CoPt₂Pd (R3̄m) by EAM (force field) => volume 13.8 Å³ per atom